Calculated properties

gaseous RuH2(CO), name: carbonyldihydridoruthenium / PBE0-D3(BJ)//ωB97X-D3(BJ) (remark: not checked against measurements; a ground state's spin is unsure) / adiabatic ionisation energy to the rearranged cation: 8.11 eV
gaseous MnO2F, name: fluorodioxomanganese / CCSD(T)//ωB97X-D3(BJ) (remark: not checked against measurements; a large triples correction; a ground state's spin is unsure; spin-contaminated) / adiabatic ionisation energy to the rearranged cation: 10.50 eV / vertical EA: 2.50 eV / adiabatic electron affinity: 3.03 eV
gaseous NBr3, name: nitrogen tribromide / r2SCAN-D4//ωB97X-D3(BJ) (remark: not checked against measurements) / first adiabatic ionization energy: 8.93 eV / vertical EA: 1.93 eV / adiabatic electron affinity: 2.82 eV / E(neutral) − E(anion) at the anion's equilibrium geometry: 3.40 eV
gaseous HCNH, name: iminomethyl radical / ωB97M-V//ωB97X-D3(BJ) / first adiabatic ionization energy: 7.03 eV / adiabatic electron affinity: 0.42 eV
gaseous CHF=CF, name: 1,2-difluorovinyl radical / PBE0-D3(BJ)//ωB97X-D3(BJ) (remark: a ground state's spin is unsure) / first adiabatic ionization energy: 9.82 eV
gaseous Si(SiCl3)Cl2, name: dichloro(trichlorosilyl)silicon / B2GP-PLYP-D3(BJ)//ωB97X-D3(BJ) / first adiabatic ionization energy: 7.52 eV
gaseous C6H6O3P (SMILES [O]P(=O)(O)c1ccccc1) / ωB97M-V//ωB97X-D3(BJ) (remark: not checked against measurements; a ground state's spin is unsure) / first adiabatic ionization energy: 9.51 eV
gaseous NHF2, name: difluoroamine / PBE0-D3(BJ)//ωB97X-D3(BJ) (remark: not checked against measurements) / first adiabatic ionization energy: 10.93 eV / adiabatic electron affinity (optimised anion fragmented but still loosely held together): 1.85 eV / anion VDE (anion is a weakly bound complex of fragments): 3.96 eV
gaseous PH2F, name: fluorophosphine / r2SCAN-D4//ωB97X-D3(BJ) (remark: not checked against measurements) / first adiabatic ionization energy: 9.77 eV
gaseous Mo(EtCp)2H, name: bis(ethylcyclopentadienyl)hydridomolybdenum / r2SCAN-D4//ωB97X-D3(BJ) (remark: not checked against measurements; a ground state's spin is unsure) / first adiabatic ionization energy: 5.78 eV
gaseous Ca, name: calcium atom / ωB97M-V//ωB97X-D3(BJ) (remark: not checked against measurements) / first adiabatic ionization energy: 6.14 eV
gaseous CH3CNH / ωB97M-V//ωB97X-D3(BJ) (remark: not checked against measurements) / first adiabatic ionization energy: 6.16 eV
gaseous NH2CH2CH2CH2 / ωB97M-V//ωB97X-D3(BJ) (remark: not checked against measurements) / adiabatic ionisation energy to the rearranged cation: 5.71 eV
gaseous TiClBr2, name: dibromochlorotitanium / CCSD(T)//ωB97X-D3(BJ) (remark: not checked against measurements; a large triples correction) / first adiabatic ionization energy: 8.61 eV
gaseous Ga(CH2SiMe3)Cl2, name: dichloro(trimethylsilylmethyl)gallium / r2SCAN-D4//ωB97X-D3(BJ) (remark: not checked against measurements) / first adiabatic ionization energy: 9.11 eV / adiabatic electron affinity: 1.33 eV / E(neutral) − E(anion) at the anion's equilibrium geometry: 2.42 eV
gaseous Ti(NHMe)(OMe)2, name: dimethoxo(methylamido)titanium / ωB97M-V//ωB97X-D3(BJ) (remark: not checked against measurements) / first adiabatic ionization energy: 6.44 eV
gaseous Zn(OMe), name: methoxozinc / r2SCAN-D4//ωB97X-D3(BJ) (remark: not checked against measurements; the ion is at best metastable) / first adiabatic ionization energy: 8.50 eV
gaseous Ni(O2CH)2, name: bis(formato)nickel / B2GP-PLYP-D3(BJ)//ωB97X-D3(BJ) (remark: not checked against measurements; a ground state's spin is unsure; spin-contaminated) / first adiabatic ionization energy: 9.90 eV
gaseous ZnMe(CH2Ph), name: (benzyl)(methyl)zinc / ωB97M-V//ωB97X-D3(BJ) (remark: not checked against measurements) / first adiabatic ionization energy: 7.59 eV
gaseous MgClBr, name: bromochloromagnesium / PBE0-D3(BJ)//ωB97X-D3(BJ) (remark: not checked against measurements) / first adiabatic ionization energy: 10.52 eV / vertical EA: 0.60 eV / adiabatic electron affinity: 1.21 eV / E(neutral) − E(anion) at the anion's equilibrium geometry: 1.96 eV
gaseous Mo(CO)2(CNMe), name: dicarbonyl(methyl isocyanide)molybdenum / r2SCAN-D4//ωB97X-D3(BJ) (remark: not checked against measurements; a ground state's spin is unsure) / first adiabatic ionization energy: 7.04 eV
gaseous TaCl4(NHtBu), name: (tert-butylamido)tetrachlorotantalum / PBE0-D3(BJ)//ωB97X-D3(BJ) (remark: not checked against measurements; the ion is at best metastable) / first adiabatic ionization energy: 8.49 eV
gaseous CH3CH2N(CH2CH2)CH2CH3 / ωB97M-V//ωB97X-D3(BJ) (remark: not checked against measurements) / adiabatic ionisation energy to the rearranged cation: 4.39 eV
gaseous Fe(CO)4, name: tetracarbonyliron / r2SCAN-D4//ωB97X-D3(BJ) (remark: a ground state's spin is unsure) / first adiabatic ionization energy: 7.74 eV
gaseous c-C3F6, name: hexafluorocyclopropane / PBE0-D3(BJ)//ωB97X-D3(BJ) (remark: not checked against measurements) / adiabatic ionisation energy to the rearranged cation: 9.87 eV / E(neutral) − E(anion) at the anion's equilibrium geometry: 1.98 eV
gaseous Ga(NHMe)3, name: tris(methylamido)gallium / B2GP-PLYP-D3(BJ)//ωB97X-D3(BJ) (remark: not checked against measurements) / first adiabatic ionization energy: 7.86 eV
gaseous TiI2, name: titanium diiodide / B2GP-PLYP-D3(BJ)//ωB97X-D3(BJ) (remark: not checked against measurements) / first adiabatic ionization energy: 7.74 eV
gaseous BH2(NHtBu), name: (tert-butylamino)borane / ωB97M-V//ωB97X-D3(BJ) (remark: not checked against measurements) / first adiabatic ionization energy: 9.29 eV
gaseous Zn(OEt), name: ethoxozinc / PBE0-D3(BJ)//ωB97X-D3(BJ) (remark: not checked against measurements; the ion is at best metastable) / first adiabatic ionization energy: 8.16 eV
gaseous PtO(OH), name: hydroxooxoplatinum / PBE0-D3(BJ)//ωB97X-D3(BJ) (remark: not checked against measurements; the double hybrid and the other functionals disagree) / first adiabatic ionization energy: 9.89 eV
gaseous As(O)H2, name: dihydridooxoarsenic / ωB97M-V//ωB97X-D3(BJ) (remark: not checked against measurements) / first adiabatic ionization energy: 9.14 eV / vertical EA: 1.98 eV / adiabatic electron affinity: 2.22 eV / E(neutral) − E(anion) at the anion's equilibrium geometry: 2.32 eV
gaseous SiH2Br2, name: dibromosilane / r2SCAN-D4//ωB97X-D3(BJ) / first adiabatic ionization energy: 10.16 eV